Calculated properties

Formula	Symmetry	System	Theory	Remark	Result	observed
IrCu2 (0001)	P-3m1	12.6 Å thick	DFT-PBEsol	-	work function 5.28 eV	-
TaRuPt2	P4/mmm	Mo replacing Ta, on 1 of 8 sublattice sites	MACE-MPA-0 (machine-learned potential)	-	substitution energy 1.88 eV	-
TaIr3 (0001)	R-3m	17.8 Å thick	MS1	-	work function 5.44 eV	-
Nb12Al13Co	Cm	close pair	DFT-HSE06	-	density of states within about 0.4 eV of the Fermi level 0.431 states/eV per atom	-
In4SbSe3	I4/mmm	neutral Sb-on-Se antisite (site 2 of 2), 32 atoms per supercell, pure elements as reference	DFT-r2SCAN	-	formation energy 0.94 eV	-
CaY2Au2CuIn3 (110)	Amm2	5.4 Å thick	DFT-PBEsol	-	surface energy 1.21 J/m²	-
MgCu2SiSe4	Pmn21	-	DD-RSH-CAM	-	calculated widest gap near the Fermi level 2.659 eV; calculated gap between filled and empty levels 2.659 eV	-
orthorhombic AgGaSe2	-	-	DFT (LDA)	doubtful: it includes the strain energy of another functional's geometry	formation energy -0.37 eV per atom	AgGaSe2 (I-42d): formation enthalpy = -239.4 kJ/mol (298 K, EMF)
RbHgSbSe3	P21/c	-	DFT-HSE06	-	calculated smallest direct gap 2.236 eV	-
V2Ru	-	(0001) film, about 13 Å thick ({111} on the underlying cubic axes), with Cr for the outermost V	HISS	-	calculated band gap 0.00 eV	-
TiMn2Al (110)	Fm-3m	6.2 Å thick	DFT-PBEsol	doubtful	net magnetic moment 0.92 μB per atom	-
Zr3IrRhAuZn3	P3	Al replacing Zn, on 1 of 9 sublattice sites	DFT-r2SCAN	-	substitution energy -0.61 eV	-
ZrTaIr2Si2	P21/m	-	DFT-HSE06	-	density of states within about 0.4 eV of the Fermi level 0.362 states/eV per atom	-
MgRh2NiC	P4/mmm	Co replacing Rh, on 1 of 12 sublattice sites	PET-OMat-S (machine-learned potential)	-	substitution energy 0.53 eV	-
Nb15In	Pm-3m	neutral In-on-Nb antisite (site 2 of 4), 32-atom cell, In-rich growth conditions	DFT-PBEsol	-	formation energy -0.15 eV	-
ZnS	P3m1	Sn replacing S (site 8 of 8), on 1 of 24 sublattice sites	DFT-r2SCAN	-	lattice constant a 3.818 Å; lattice constant c 25.29 Å; mean distance from the doped site to its 4 nearest neighbours 2.600 Å; change in volume per atom 1.932 %	-